We ran r2SCAN on rock-salt NbC and found that its mass per unit volume is 7.74 g/cc, its energy above the convex hull of competing phases is 5 meV/atom, its cohesive energy is 7.66 eV per atom and its density of states at the Fermi energy is 0.35 per eV per atom. Experimentally, it has a density of 7.78 g/cm³ (B1 (rock salt)) and a cohesive energy of 8.16 eV per atom (NaCl type).
We ran PBEsol on tetragonal ThPt3Be in #99 and found that its modulus of elasticity in shear is 65 GPa and its Young's modulus is 175 GPa.
We ran r2SCAN on a rhombohedral Sc3Zr2N4(10-17) slab in #166 and found that its work function is 2.66 eV.
We ran r2SCAN on the (210) surface of NbCuSi in Pnma and found that its surface energy σ is 2.03 J/m².
When schafarzikite-type ZnSb2O4 is calculated with r2SCAN, the incompressibility is 54 GPa.
We ran r2SCAN on monoclinic Ni2In2GaSnO8 in #8 (remark: the magnetic order is undecided) and found that its highest magnetic moment on any atom is 1.56 μ_B, its magnetic polarization J is 0.25 T, its magnitude of the spin polarization at the Fermi level is 72 % and its energy of the lowest non-ferromagnetic order relative to the ferromagnetic state is 3 meV per magnetic atom.
When rhombohedral Ba3La2Ge2Te4 in #160 is calculated with r²SCAN+rVV10, the mass per unit volume is 5.76 g/cc, the energy above the convex hull of competing phases is 99 meV/atom, the cohesive energy is 4.65 eV per atom and the density of states at the Fermi energy is 0.33 per eV per atom.
We ran r2SCAN on gamma-TeO2 and found that its E_f is -1.06 eV per atom. When TeO2 (P41212) is measured, the formation enthalpy is -77.1 kcal/mol (298 K).